With TASK on r2SCAN geometries, we obtain for heavily tin-doped GaN (P63mc, 6.25% of the nitrogen replaced, 2.7×10²¹ dopant atoms/cm³) (periodic dopants in the neutral charge state, lattice vectors of the r2SCAN-relaxed undoped host, spin-orbit effects omitted) (remark: not checked against measurements) a calculated mean energy of the third-lowest majority-spin impurity band in the gap (above the valence band edge) of 2.39 eV, a calculated bottom of the third-lowest majority-spin impurity band in the gap (above the valence band edge) of 1.55 eV, a calculated top of the third-lowest majority-spin impurity band in the gap (above the valence band edge) of 3.07 eV, a filling of the third-lowest majority-spin impurity band in the gap of 80 %, a share on Sn of the third-lowest majority-spin impurity band in the gap of 36 % and a share on Sn's neighbors of the third-lowest majority-spin impurity band in the gap of 27 %.